Simulation summary

Compound; Space group; System; Functional; Result
Zn3Cu2Mg4; C2/m; -; r2SCAN; "R at λ = 450 nm 75 %; R at λ = 550 nm 72 %; R at λ = 633 nm 73 %; R at λ = 650 nm 73 %"
BiPd4As2; P42/mnm; -; r2SCAN; "small-sphere absorption in water over the 400–700 nm range 17 μm²/μm³; small-sphere absorption in water over the 700–1350 nm range 3.8 μm²/μm³"
Na3PaPu3Te8; R-3m; -; r²SCAN+rVV10; "5s orbital population per Te atom (occupied states) 1.7; centre of gravity of the occupied Te 5s states with respect to the top of the valence band -10.80 eV; 5p orbital population per Te atom (occupied states) 4.5; centre of gravity of the occupied Te 5p states with respect to the top of the valence band -2.40 eV"
Ac2NdRb3Te6; C2/m; -; r²SCAN+rVV10; energy separation ΔE to the next valence band 0.00 eV
Fe3LaBa2O8; P4/mmm; -; r²SCAN+U; "first-neighbor distance r(Fe–O) 1.83 Å; first-neighbor distance r(La–O) 2.51 Å; first-neighbor distance r(Ba–O) 2.75 Å"
NaBiS2O8; P21/m; -; r2SCAN; "m*_DOS (electrons) 1.4 m_0; effective DOS N_c (T = 300 K) 4.2e+19 cm⁻³; spacing of the two lowest CBs 0.32 eV; effective mass of holes 3.1 m_0; hole DOS mass m_dh 7.5 m_0; effective valence band density of states (300 K) 5.1e+20 cm⁻³"
Ir4ScY; F-43m; -; r2SCAN; "λ at the reflectance dip 740 nm; reflectance at the dip minimum 60 %"
InAgNi4; F-43m; -; r2SCAN; volume 13 Å³/atom
Ru2RhGa3; Cmmm; 99Ru Mössbauer spectrum; r2SCAN; "Ru Mössbauer shift δ (w.r.t. Ru metal) -0.62 mm/s; ruthenium nuclear quadrupole coupling e²Qq -0.17 mm/s; principal component of the electric field gradient at the ruthenium site -2.15 ×10²¹ V/m²; asymmetry parameter η of the Ru EFG tensor 0.10"
AgLa2Ca; Immm; -; r2SCAN; "PDOS(E_F) of calcium 3d orbitals per eV per atom of Ca 0.41; PDOS(E_F) of lanthanum 5d orbitals per eV per atom of La 1.77; PDOS(E_F) of lanthanum 4f orbitals per eV per atom of La 0.14; PDOS(E_F) of silver 4d orbitals per eV per atom of Ag 0.093"
PdAg4Au7; P-1; -; r2SCAN; volume 17 Å³/atom
Ga3PtLa2; Pmm2; -; r2SCAN; "optical dielectric constant (real part, 633 nm) -0.35; absorptive part ε_2 of the complex permittivity for 633 nm light 11"